Simulation summary

## TlIrIO6 (P312)
r2SCAN results
maximum spin moment within an atomic sphere: 0.43 Bohr magnetons